{"formula": "a-InGaZnO4 at a low density of 5.24 g/cm³", "case": "In atom (neighbours O at 2.08, 2.09, 2.10, 2.16 and 2.34 Å; nearest metal Ga at 2.99 Å; 2.96 Å from the defect) at an O vacancy holding two H (charge +1; as two H on metals; the missing O was bonded to 2 Ga and 2 Zn; nearest metals Ga at 1.8 Å, Zn at 2.1 Å, Ga at 2.7 Å, Zn at 3.0 Å and Zn at 3.6 Å)", "xc": "HSE06 on r²SCAN geometries", "remark": "a learned potential made the glass; the structure isn't a minimum in HSE06; this method's Ga and In couplings were 30 to 70% too small in two measured radicals; the isotropic part lacks core polarization; this form is never the stable one in HSE06", "isotropic ¹¹⁵In hyperfine coupling [MHz]": -38.5, "principal ¹¹⁵In hyperfine value (smallest in size) [MHz]": -37.7, "principal ¹¹⁵In hyperfine value (middle in size) [MHz]": -38.1, "principal ¹¹⁵In hyperfine value (largest in size) [MHz]": -39.6}
{"formula": "amorphous 1:1:2 indium-gallium-zinc oxide", "case": "In atom (neighbours O at 2.07, 2.10, 2.13, 2.14 and 2.36 Å; nearest metal Ga at 3.13 Å; 4.28 Å from the defect) at an O vacancy (charge +1; the missing O was bonded to 1 In, 1 Ga and 2 Zn; nearest metals Zn at 1.8 Å, In at 2.0 Å, Zn at 2.3 Å, Ga at 2.5 Å and Zn at 3.2 Å)", "xc": "DFT (r2SCAN)", "remark": "not checked against measurements; a learned potential made the glass; it may ionize in a larger cell; this method's Ga and In couplings were 30 to 70% too small in two measured radicals; the isotropic part lacks core polarization; this form is never the stable one in HSE06", "isotropic ¹¹⁵In hyperfine coupling [MHz]": 86.8, "principal ¹¹⁵In hyperfine value (smallest in size) [MHz]": 85.8, "principal ¹¹⁵In hyperfine value (middle in size) [MHz]": 86.4, "principal ¹¹⁵In hyperfine value (largest in size) [MHz]": 88.4}
{"formula": "amorphous 1:3:2 indium-gallium-zinc oxide", "case": "In atom (neighbours O at 2.12, 2.12, 2.15, 2.18 and 2.20 Å; nearest metal Ga at 2.97 Å; 3.4 Å from the defect) at an O vacancy holding two H (charge +1; as two H on metals; the missing O was bonded to 1 In, 1 Ga and 2 Zn; nearest metals Ga at 1.7 Å, Zn at 1.9 Å, Zn at 2.3 Å, In at 2.8 Å and Zn at 3.5 Å)", "xc": "LAK on r²SCAN geometries", "remark": "a learned potential made the glass; the isotropic part lacks core polarization; this form is never the stable one in HSE06", "isotropic ¹¹⁵In hyperfine coupling [MHz]": -16.6, "principal ¹¹⁵In hyperfine value (smallest in size) [MHz]": -11.9, "principal ¹¹⁵In hyperfine value (middle in size) [MHz]": -18.3, "principal ¹¹⁵In hyperfine value (largest in size) [MHz]": -19.7}
{"formula": "amorphous 3:1:1 indium-gallium-zinc oxide", "case": "In atom (neighbours O at 2.10, 2.18, 2.18, 2.22, 2.25 and 2.34 Å; nearest metal Zn at 2.98 Å; 3.66 Å from the defect) at interstitial H (charge 0; as H on metal; nearest metals Zn at 1.7 Å, In at 1.9 Å, In at 3.4 Å, In at 3.5 Å and Zn at 3.6 Å)", "xc": "DFT (r2SCAN)", "remark": "a learned potential made the glass; the structure isn't a minimum in HSE06; this method's Ga and In couplings were 30 to 70% too small in two measured radicals; the isotropic part lacks core polarization; this form is never the stable one in HSE06", "isotropic ¹¹⁵In hyperfine coupling [MHz]": -61.3, "principal ¹¹⁵In hyperfine value (smallest in size) [MHz]": -59.5, "principal ¹¹⁵In hyperfine value (middle in size) [MHz]": -61.5, "principal ¹¹⁵In hyperfine value (largest in size) [MHz]": -62.8}
{"formula": "amorphous 1:2:1 indium-gallium-zinc oxide", "case": "In atom (neighbours O at 2.08, 2.09, 2.16, 2.18 and 2.25 Å; nearest metal Ga at 3.18 Å; 4.52 Å from the defect) at an O vacancy (charge +1; the missing O was bonded to 1 In, 2 Ga and 1 Zn; nearest metals Ga at 1.8 Å, In at 1.9 Å, Ga at 2.5 Å, Zn at 2.6 Å and Ga at 3.8 Å)", "xc": "LAK on r²SCAN geometries", "remark": "not checked against measurements; a learned potential made the glass; the isotropic part lacks core polarization; this form is never the stable one in HSE06", "isotropic ¹¹⁵In hyperfine coupling [MHz]": 77.0, "principal ¹¹⁵In hyperfine value (smallest in size) [MHz]": 75.0, "principal ¹¹⁵In hyperfine value (middle in size) [MHz]": 75.0, "principal ¹¹⁵In hyperfine value (largest in size) [MHz]": 80.0}
{"formula": "amorphous 4:1:1 indium-gallium-zinc oxide", "case": "In atom (neighbours O at 2.09, 2.10, 2.12, 2.17 and 2.33 Å; nearest metal Ga at 3.14 Å; 2.46 Å from the defect) at an O vacancy (charge +1; the missing O was bonded to 3 In and 2 Zn; nearest metals In at 2.4 Å, Zn at 2.4 Å, In at 2.5 Å, Zn at 2.5 Å and In at 2.6 Å)", "xc": "LAK on r²SCAN geometries", "remark": "not checked against measurements; a learned potential made the glass; it may ionize in a larger cell; the isotropic part lacks core polarization; this form is never the stable one in HSE06", "isotropic ¹¹⁵In hyperfine coupling [MHz]": 134, "principal ¹¹⁵In hyperfine value (smallest in size) [MHz]": 130, "principal ¹¹⁵In hyperfine value (middle in size) [MHz]": 130, "principal ¹¹⁵In hyperfine value (largest in size) [MHz]": 143}
{"formula": "amorphous 3:2:1 indium-gallium-zinc oxide", "case": "In atom (neighbours O at 2.09, 2.11, 2.13, 2.17, 2.40 and 2.55 Å; nearest metal Zn at 2.80 Å; 4.37 Å from the defect) at an O vacancy (charge +1; the missing O was bonded to 1 In, 1 Ga and 1 Zn; nearest metals In at 2.2 Å, Ga at 2.5 Å, Zn at 2.6 Å, Zn at 2.7 Å and In at 3.4 Å)", "xc": "LAK on r²SCAN geometries", "remark": "not checked against measurements; a learned potential made the glass; it may ionize in a larger cell; the isotropic part lacks core polarization; this form is never the stable one in HSE06", "isotropic ¹¹⁵In hyperfine coupling [MHz]": 251, "principal ¹¹⁵In hyperfine value (smallest in size) [MHz]": 250, "principal ¹¹⁵In hyperfine value (middle in size) [MHz]": 251, "principal ¹¹⁵In hyperfine value (largest in size) [MHz]": 252}
{"formula": "amorphous 2:1:1 indium-gallium-zinc oxide", "case": "In atom (neighbours O at 2.00, 2.07, 2.12, 2.16 and 2.39 Å; nearest metal In at 3.19 Å; 2.89 Å from the defect) at interstitial H (charge 0; as H on metal; nearest metals Ga at 1.9 Å, Zn at 2.6 Å, Ga at 2.7 Å, Ga at 2.8 Å and In at 2.9 Å)", "xc": "LAK on r²SCAN geometries", "remark": "a learned potential made the glass; the isotropic part lacks core polarization; this form is never the stable one in HSE06", "isotropic ¹¹⁵In hyperfine coupling [MHz]": -29.0, "principal ¹¹⁵In hyperfine value (smallest in size) [MHz]": -28.3, "principal ¹¹⁵In hyperfine value (middle in size) [MHz]": -29.1, "principal ¹¹⁵In hyperfine value (largest in size) [MHz]": -29.5}
{"formula": "amorphous In-Ga-Zn oxide (In:Ga:Zn = 4:2:3)", "case": "In atom (neighbours O at 2.08, 2.12, 2.24, 2.26, 2.27 and 2.35 Å; nearest metal In at 2.89 Å; 5.55 Å from the defect) at an O vacancy holding one H (charge 0; as H on metal; the missing O was bonded to 2 In and 1 Zn; nearest metals In at 1.8 Å, Zn at 2.0 Å, In at 2.2 Å, In at 3.5 Å and Ga at 3.5 Å)", "xc": "LAK on r²SCAN geometries", "remark": "not checked against measurements; a learned potential made the glass; it may ionize in a larger cell; the isotropic part lacks core polarization; this form is never the stable one in HSE06", "isotropic ¹¹⁵In hyperfine coupling [MHz]": 50.7, "principal ¹¹⁵In hyperfine value (smallest in size) [MHz]": 47.9, "principal ¹¹⁵In hyperfine value (middle in size) [MHz]": 48.3, "principal ¹¹⁵In hyperfine value (largest in size) [MHz]": 55.8}
{"formula": "amorphous In-Zn-O with In:Zn = 2:1", "case": "In atom (neighbours O at 2.12, 2.15, 2.16, 2.17 and 2.19 Å; nearest metal Zn at 3.05 Å; 4.79 Å from the defect) at an O vacancy (charge +1; the missing O was bonded to 2 In and 1 Zn; nearest metals Zn at 2.0 Å, In at 2.0 Å, In at 2.0 Å, In at 3.6 Å and Zn at 3.6 Å)", "xc": "DFT (r2SCAN)", "remark": "not checked against measurements; a learned potential made the glass; the structure isn't a minimum in HSE06; it may ionize in a larger cell; this method's Ga and In couplings were 30 to 70% too small in two measured radicals; the isotropic part lacks core polarization; this form is never the stable one in HSE06", "isotropic ¹¹⁵In hyperfine coupling [MHz]": 70.6, "principal ¹¹⁵In hyperfine value (smallest in size) [MHz]": 69.9, "principal ¹¹⁵In hyperfine value (middle in size) [MHz]": 70.3, "principal ¹¹⁵In hyperfine value (largest in size) [MHz]": 71.7}
{"formula": "amorphous In-Zn oxide (In:Zn = 5:1)", "case": "In atom (neighbours O at 2.09, 2.13, 2.14, 2.20, 2.26 and 2.47 Å; nearest metal In at 3.01 Å; 3.71 Å from the defect) at interstitial H (charge 0; as H on metal; nearest metals In at 2.0 Å, In at 2.1 Å, Zn at 3.1 Å, In at 3.2 Å and In at 3.5 Å)", "xc": "HSE06 on r²SCAN geometries", "remark": "a learned potential made the glass; the structure isn't a minimum in HSE06; this method's Ga and In couplings were 30 to 70% too small in two measured radicals; the isotropic part lacks core polarization; this form is never the stable one in HSE06", "isotropic ¹¹⁵In hyperfine coupling [MHz]": -75.2, "principal ¹¹⁵In hyperfine value (smallest in size) [MHz]": -72.7, "principal ¹¹⁵In hyperfine value (middle in size) [MHz]": -76.1, "principal ¹¹⁵In hyperfine value (largest in size) [MHz]": -76.8}
{"formula": "amorphous In-Zn-O with In:Zn = 1:1", "case": "In atom (neighbours O at 2.15, 2.21, 2.30 and 2.31 Å; nearest metal Zn at 3.13 Å; 2.02 Å from the defect) with the most spin in its sphere at an O vacancy (charge +1; the missing O was bonded to 2 In and 1 Zn; nearest metals In at 2.0 Å, Zn at 2.1 Å, In at 2.3 Å, In at 3.1 Å and Zn at 3.8 Å)", "xc": "HSE06 on r²SCAN geometries", "remark": "not checked against measurements; a learned potential made the glass; it may ionize in a larger cell; this method's Ga and In couplings were 30 to 70% too small in two measured radicals; the isotropic part lacks core polarization; this form is never the stable one in HSE06", "isotropic ¹¹⁵In hyperfine coupling [MHz]": 5351, "principal ¹¹⁵In hyperfine value (smallest in size) [MHz]": 5264, "principal ¹¹⁵In hyperfine value (middle in size) [MHz]": 5270, "principal ¹¹⁵In hyperfine value (largest in size) [MHz]": 5519}
{"formula": "amorphous In-Zn oxide (In:Zn = 1:2)", "case": "In atom (neighbours O at 2.06, 2.08, 2.14, 2.22 and 2.25 Å; nearest metal Zn at 2.97 Å; 4.18 Å from the defect) at an O vacancy (charge +1; the missing O was bonded to 1 In and 2 Zn; nearest metals Zn at 1.9 Å, Zn at 1.9 Å, In at 2.1 Å, Zn at 3.3 Å and Zn at 3.4 Å)", "xc": "LAK on r²SCAN geometries", "remark": "not checked against measurements; a learned potential made the glass; the isotropic part lacks core polarization; this form is never the stable one in HSE06", "isotropic ¹¹⁵In hyperfine coupling [MHz]": 10.6, "principal ¹¹⁵In hyperfine value (smallest in size) [MHz]": 10.0, "principal ¹¹⁵In hyperfine value (middle in size) [MHz]": 10.4, "principal ¹¹⁵In hyperfine value (largest in size) [MHz]": 11.2}
{"formula": "amorphous In-Ga-O with In:Ga = 1:2", "case": "In atom (neighbours O at 2.11, 2.14 and 2.37 Å; nearest metal In at 3.15 Å; 2.69 Å from the defect) with the most spin in its sphere at an O vacancy holding one H (charge 0; as H on metal; the missing O was bonded to 2 In and 1 Ga; nearest metals Ga at 1.6 Å, In at 2.2 Å, In at 2.7 Å, Ga at 3.1 Å and Ga at 3.4 Å)", "xc": "HSE06 on r²SCAN geometries", "remark": "not checked against measurements; a learned potential made the glass; this method's Ga and In couplings were 30 to 70% too small in two measured radicals; the isotropic part lacks core polarization; this form is never the stable one in HSE06", "isotropic ¹¹⁵In hyperfine coupling [MHz]": 9128, "principal ¹¹⁵In hyperfine value (smallest in size) [MHz]": 9079, "principal ¹¹⁵In hyperfine value (middle in size) [MHz]": 9080, "principal ¹¹⁵In hyperfine value (largest in size) [MHz]": 9226}
{"formula": "amorphous 3:1:2 indium-gallium-zinc oxide", "case": "metal with the most spin at an O vacancy (charge +1)", "xc": "DFT (r2SCAN)", "remark": "not checked against measurements; a learned potential made the glass; this method's Ga and In couplings were 30 to 70% too small in two measured radicals; the isotropic part lacks core polarization; such forms are almost never the stable ones; most sites may ionize in a larger cell", "isotropic ¹¹⁵In hyperfine coupling (mean over 10 sites where that is In) [MHz]": 3156, "isotropic ¹¹⁵In hyperfine coupling (lowest of 10 sites where that is In) [MHz]": 1593, "isotropic ¹¹⁵In hyperfine coupling (highest of 10 sites where that is In) [MHz]": 5166, "scatter (1σ) of the isotropic ¹¹⁵In hyperfine coupling (over 10 sites where that is In) [MHz]": 1199}
{"formula": "amorphous In-Ga-O with In:Ga = 3:1", "case": "In atom (neighbours O at 2.11, 2.13, 2.16, 2.23 and 2.26 Å; nearest metal In at 3.24 Å; 2.22 Å from the defect) with the most spin in its sphere at an O vacancy (charge +1; the missing O was bonded to 4 In; nearest metals In at 2.2 Å, In at 2.3 Å, In at 2.3 Å, In at 2.4 Å and In at 3.6 Å)", "xc": "DFT (r2SCAN)", "remark": "not checked against measurements; a learned potential made the glass; it may ionize in a larger cell; this method's Ga and In couplings were 30 to 70% too small in two measured radicals; the isotropic part lacks core polarization; this form is never the stable one in HSE06", "isotropic ¹¹⁵In hyperfine coupling [MHz]": 959, "principal ¹¹⁵In hyperfine value (smallest in size) [MHz]": 931, "principal ¹¹⁵In hyperfine value (middle in size) [MHz]": 932, "principal ¹¹⁵In hyperfine value (largest in size) [MHz]": 1015}
{"formula": "amorphous In-Ga-Zn oxide (In:Ga:Zn = 5:1:3)", "case": "In atom (neighbours O at 2.07, 2.16, 2.19, 2.27 and 2.32 Å; nearest metal Zn at 2.94 Å; 1.99 Å from the defect) at an O vacancy (charge +1; the missing O was bonded to 4 In; nearest metals In at 2.0 Å, In at 2.0 Å, In at 2.3 Å, In at 3.6 Å and In at 3.7 Å)", "xc": "HSE06 on r²SCAN geometries", "remark": "not checked against measurements; a learned potential made the glass; it may ionize in a larger cell; this method's Ga and In couplings were 30 to 70% too small in two measured radicals; the isotropic part lacks core polarization; this form is never the stable one in HSE06", "isotropic ¹¹⁵In hyperfine coupling [MHz]": 1289, "principal ¹¹⁵In hyperfine value (smallest in size) [MHz]": 1249, "principal ¹¹⁵In hyperfine value (middle in size) [MHz]": 1252, "principal ¹¹⁵In hyperfine value (largest in size) [MHz]": 1367}
{"formula": "amorphous In-Zn-O with In:Zn = 1:3", "case": "In atom (neighbours O at 2.12, 2.19, 2.20, 2.20, 2.24 and 2.33 Å; nearest metal Zn at 2.96 Å; 4.71 Å from the defect) at an O vacancy holding two H (charge +1; as two H on metals; the missing O was bonded to 4 Zn; nearest metals Zn at 1.7 Å, Zn at 2.0 Å, Zn at 2.5 Å, Zn at 3.2 Å and Zn at 3.5 Å)", "xc": "HSE06 on r²SCAN geometries", "remark": "a learned potential made the glass; the structure isn't a minimum in HSE06; this method's Ga and In couplings were 30 to 70% too small in two measured radicals; the isotropic part lacks core polarization; this form is never the stable one in HSE06", "isotropic ¹¹⁵In hyperfine coupling [MHz]": -25.0, "principal ¹¹⁵In hyperfine value (smallest in size) [MHz]": -24.3, "principal ¹¹⁵In hyperfine value (middle in size) [MHz]": -25.2, "principal ¹¹⁵In hyperfine value (largest in size) [MHz]": -25.6}
{"formula": "amorphous 5:1:6 indium-gallium-zinc oxide", "case": "In atom (neighbours O at 2.08, 2.13, 2.15, 2.15, 2.26 and 2.37 Å; nearest metal Zn at 3.03 Å; 3.13 Å from the defect) at interstitial H (charge 0; as H on metal; nearest metals Zn at 1.7 Å, In at 2.5 Å, Zn at 3.1 Å, In at 3.1 Å and In at 3.3 Å)", "xc": "LAK on r²SCAN geometries", "remark": "a learned potential made the glass; the structure isn't a minimum in HSE06; the isotropic part lacks core polarization; this form is never the stable one in HSE06", "isotropic ¹¹⁵In hyperfine coupling [MHz]": -53.5, "principal ¹¹⁵In hyperfine value (smallest in size) [MHz]": -51.8, "principal ¹¹⁵In hyperfine value (middle in size) [MHz]": -52.7, "principal ¹¹⁵In hyperfine value (largest in size) [MHz]": -56.0}
{"formula": "amorphous In-Ga-O with In:Ga = 1:5", "case": "In atom (neighbours O at 2.09, 2.10, 2.15, 2.23 and 2.47 Å; nearest metal Ga at 3.27 Å; 4.6 Å from the defect) at an O vacancy (charge +1; the missing O was bonded to 4 Ga; nearest metals Ga at 1.9 Å, Ga at 2.1 Å, Ga at 2.4 Å, Ga at 2.4 Å and Ga at 3.2 Å)", "xc": "DFT (r2SCAN)", "remark": "not checked against measurements; a learned potential made the glass; this method's Ga and In couplings were 30 to 70% too small in two measured radicals; the isotropic part lacks core polarization; this form is never the stable one in HSE06", "isotropic ¹¹⁵In hyperfine coupling [MHz]": 106, "principal ¹¹⁵In hyperfine value (smallest in size) [MHz]": 104, "principal ¹¹⁵In hyperfine value (middle in size) [MHz]": 104, "principal ¹¹⁵In hyperfine value (largest in size) [MHz]": 111}
{"formula": "amorphous In-Ga-Zn oxide (In:Ga:Zn = 2:1:2)", "case": "In atom (neighbours O at 2.11, 2.19, 2.20, 2.20, 2.21 and 2.62 Å; nearest metal Zn at 3.09 Å; 4.89 Å from the defect) at an O vacancy (charge +1; the missing O was bonded to 2 In and 2 Zn; nearest metals In at 2.3 Å, In at 2.3 Å, Zn at 2.7 Å, Zn at 3.1 Å and In at 3.7 Å)", "xc": "HSE06 on r²SCAN geometries", "remark": "not checked against measurements; a learned potential made the glass; it may ionize in a larger cell; this method's Ga and In couplings were 30 to 70% too small in two measured radicals; the isotropic part lacks core polarization; this form is never the stable one in HSE06", "isotropic ¹¹⁵In hyperfine coupling [MHz]": 285, "principal ¹¹⁵In hyperfine value (smallest in size) [MHz]": 282, "principal ¹¹⁵In hyperfine value (middle in size) [MHz]": 282, "principal ¹¹⁵In hyperfine value (largest in size) [MHz]": 291}
{"formula": "amorphous In-Ga-Zn oxide (In:Ga:Zn = 2:1:3)", "case": "In atom (neighbours O at 2.02, 2.06, 2.08, 2.12 and 2.65 Å; nearest metal Zn at 2.88 Å; 4.08 Å from the defect) at an O vacancy (charge +1; the missing O was bonded to 3 In and 1 Zn; nearest metals Zn at 1.9 Å, In at 2.1 Å, In at 2.6 Å, In at 2.6 Å and In at 3.2 Å)", "xc": "LAK on r²SCAN geometries", "remark": "not checked against measurements; a learned potential made the glass; it may ionize in a larger cell; the isotropic part lacks core polarization; this form is never the stable one in HSE06", "isotropic ¹¹⁵In hyperfine coupling [MHz]": 31.2, "principal ¹¹⁵In hyperfine value (smallest in size) [MHz]": 29.9, "principal ¹¹⁵In hyperfine value (middle in size) [MHz]": 30.3, "principal ¹¹⁵In hyperfine value (largest in size) [MHz]": 33.4}
{"formula": "amorphous In-Zn-O with In:Zn = 1:5", "case": "In atom (neighbours O at 2.06, 2.11, 2.19 and 2.19 Å; nearest metal Zn at 2.68 Å; 2.32 Å from the defect) with the most spin in its sphere at an O vacancy (charge +1; the missing O was bonded to 2 In and 2 Zn; nearest metals Zn at 2.0 Å, In at 2.3 Å, Zn at 2.5 Å, In at 2.9 Å and Zn at 3.3 Å)", "xc": "HSE06 on r²SCAN geometries", "remark": "not checked against measurements; a learned potential made the glass; it may ionize in a larger cell; this method's Ga and In couplings were 30 to 70% too small in two measured radicals; the isotropic part lacks core polarization; this form is never the stable one in HSE06", "isotropic ¹¹⁵In hyperfine coupling [MHz]": 2234, "principal ¹¹⁵In hyperfine value (smallest in size) [MHz]": 2195, "principal ¹¹⁵In hyperfine value (middle in size) [MHz]": 2200, "principal ¹¹⁵In hyperfine value (largest in size) [MHz]": 2308}